{"compound": "CsCrGeTe3", "space_group": "P21/m", "method": "r2SCAN+rVV10 shifted to the HSE06 gap", "refractive index at 589 nm (along b)": 2.95, "refractive index at 589 nm (at 10° from c)": 3.18, "refractive index at 589 nm (at 34° from a)": 3.59}
{"compound": "MgCo6Zn6", "space_group": "Immm", "method": "DFT-r2SCAN", "states at the Fermi level per eV per atom of its element (Co 3d)": 0.56, "states at the Fermi level per eV per atom of its element (Zn 3d)": 0.006}